DFT results

Formula	Symmetry	Functional	Electronic permittivity	Lowest optical vibration at Γ [cm⁻¹]	Highest vibration at Γ, with the longitudinal shift [cm⁻¹]
Na2Mo2O7	C2/m, monoclinic	HSE06	2.68	73	1013